Calculated properties

DFT (r2SCAN) predicts that rhombohedral ordered InP₀.₂As₀.₂Sb₀.₆ (R3m, rhombohedral) has a cell parameter a of 4.483 Å, a lattice parameter c of 54.99 Å, a density ρ of 5.441 g/cm3 and a mean nearest-neighbour distance of 2.696 Å.

hybrid DFT (HSE06) predicts that monoclinic In₃YSb₂Te₆ (Cm, monoclinic) has a cell parameter a of 7.578 Å, a b lattice parameter of 13.13 Å, a lattice parameter c of 8.690 Å, a density ρ of 5.795 g/cm3, a mean nearest-neighbour distance of 3.067 Å and a conventional-cell β of 107.0 degrees.

DFT (r2SCAN) predicts that tetragonal ordered Cs₀.₅Rb₀.₅MgBi (P4mm, tetragonal) has a cell parameter a of 5.006 Å, a lattice parameter c of 8.997 Å, a density ρ of 5.046 g/cm3 and a mean nearest-neighbour distance of 3.282 Å.

DFT (r2SCAN) predicts that CaAuF5 (P-1) has a cell parameter a of 4.290 Å, a lattice parameter c of 5.957 Å, a density ρ of 4.643 g/cm3, a mean nearest-neighbour distance of 1.990 Å, a minimum first-shell coordination distance d_min of F of 1.925 Å and a longest F bond length in the first coordination shell of 2.145 Å.

DFT (r2SCAN) gives spinel ZnGa2O4 (Fd-3m) (-1% uniaxial strain along [111]) a cell parameter a of 8.315 Å, a density ρ of 6.213 g/cm3, a mean nearest-neighbour distance of 1.971 Å, a minimum first-shell coordination distance d_min of Ga of 1.986 Å, a longest Ga bond length in the first coordination shell of 1.991 Å and an average strain perpendicular to the loading direction of 0.255 %. Measurements on unstrained ZnGa2O4 (Fd-3m) find a density of 6.1544 g/cm³. Measurements on unstrained ZnGa2O4 (spinel, Fd-3m) find a = 8.37 Å.

DFT (r2SCAN) predicts that HfZr2TiN2 (Amm2) has a cell parameter a of 3.222 Å, a b lattice parameter of 7.673 Å, a lattice parameter c of 7.273 Å, a density ρ of 8.067 g/cm3, a mean nearest-neighbour distance of 2.181 Å and an average distance from Ti to its 3 nearest neighbors of 2.114 Å.

DFT (r2SCAN) predicts that tetragonal Rb₂AsOF₅ (I4mm, tetragonal) (+1% biaxial strain in the (110) plane) has a cell parameter a of 5.905 Å, a lattice parameter c of 9.082 Å, a density ρ of 3.744 g/cm3, a mean nearest-neighbour distance of 2.038 Å, a minimum first-shell coordination distance d_min of Rb of 2.995 Å and a longest Rb bond length in the first coordination shell of 3.188 Å.

DFT (r2SCAN) predicts that MnPtBr6 (R-3) has a cell parameter a of 6.464 Å, a lattice parameter c of 17.55 Å, a density ρ of 5.723 g/cm3 and a mean nearest-neighbour distance of 2.526 Å.

hybrid DFT (HSE06) predicts that tetragonal BeAg₂SnSe₄ (I-4, tetragonal) has a cell parameter a of 5.998 Å, a lattice parameter c of 10.94 Å, a density ρ of 5.562 g/cm3, a mean nearest-neighbour distance of 2.389 Å and an average distance between each Se atom and its closest neighbour of 2.243 Å.

rVV10 predicts that monoclinic I₂Cl (C2, monoclinic) has a cell parameter a of 6.970 Å, a b lattice parameter of 5.164 Å, a lattice parameter c of 12.67 Å, a density ρ of 4.303 g/cm3, a mean nearest-neighbour distance of 2.691 Å and an average distance from Cl to its 2 nearest neighbors of 2.657 Å.

DFT (r2SCAN) predicts that orthorhombic La₂SeO₅ (Aem2, orthorhombic) (at 2 GPa) has a cell parameter a of 11.11 Å, a b lattice parameter of 16.51 Å, a lattice parameter c of 5.680 Å, a density ρ of 5.571 g/cm3, a mean nearest-neighbour distance of 1.978 Å and a minimum first-shell coordination distance d_min of O of 1.687 Å.

hybrid DFT (HSE06) predicts that GaAlB3N5 (R3m) (at 20 GPa) has a cell parameter a of 2.732 Å, a lattice parameter c of 33.91 Å, a density ρ of 4.527 g/cm3, a mean nearest-neighbour distance of 1.593 Å, a minimum first-shell coordination distance d_min of B of 1.480 Å and a longest B bond length in the first coordination shell of 1.656 Å.